DFT results

## Hf6NiSi2 in P-62m
r2SCAN meta-GGA results
maximum ρλ over the transport axes: 38.4 ×10⁻¹⁶ Ω m²

## CsV₂Br₈ in P1̄, #2
r2SCAN+U+rVV10 results
maximum ρλ over the transport axes: 513 ×10⁻¹⁶ Ω m²
spin polarization of the current: 100 %

## Sc2V4Ge3C3 in C2/c
r2SCAN meta-GGA results
maximum ρλ over the transport axes: 42.9 ×10⁻¹⁶ Ω m²

## SnIrTe₄ in C2/m, #12
r2SCAN+rVV10 results
maximum ρλ over the transport axes: 37.7 ×10⁻¹⁶ Ω m²

## molybdenum hemicarbide in Pnnm, #58
r2SCAN meta-GGA results
maximum ρλ over the transport axes: 10.1 ×10⁻¹⁶ Ω m²

## ZrTa₃Ni₂ in Fmm2, #42
r2SCAN meta-GGA results
maximum ρλ over the transport axes: 14.1 ×10⁻¹⁶ Ω m²

## Ti₃WAl in C2/m, #12
r2SCAN meta-GGA results
maximum ρλ over the transport axes: 24.9 ×10⁻¹⁶ Ω m²
spin polarization of the current: 7 %

## Ti3NbIn2 in P4/mmm
r2SCAN meta-GGA results
maximum ρλ over the transport axes: 107 ×10⁻¹⁶ Ω m²

## Ca₃Ni₂In₃ in C2/m, #12
r2SCAN meta-GGA results
maximum ρλ over the transport axes: 26.0 ×10⁻¹⁶ Ω m²

## ZrSbS₄ in C2/m, #12
r2SCAN+rVV10 results
maximum ρλ over the transport axes: 123 ×10⁻¹⁶ Ω m²

## Nd2AuP2O in C2/m
r2SCAN meta-GGA results
maximum ρλ over the transport axes: 308 ×10⁻¹⁶ Ω m²

## Tb₂MgPd₂ in P4/mbm, #127
r2SCAN meta-GGA results
maximum ρλ over the transport axes: 16.3 ×10⁻¹⁶ Ω m²

## Cu₂Au₆Ga in P4₂/mnm, #136
r2SCAN meta-GGA results
maximum ρλ over the transport axes: 13.1 ×10⁻¹⁶ Ω m²

## Nb₂Ru₅CuB₂ in P4/mbm, #127
r2SCAN meta-GGA results
maximum ρλ over the transport axes: 22.1 ×10⁻¹⁶ Ω m²

## Sc4Ru2Zn in R-3m
r2SCAN meta-GGA results
maximum ρλ over the transport axes: 17.2 ×10⁻¹⁶ Ω m²

## MoFe₂GaN in P4/mmm, #123
r2SCAN meta-GGA results
maximum ρλ over the transport axes: 20.4 ×10⁻¹⁶ Ω m²
spin polarization of the current: -61 %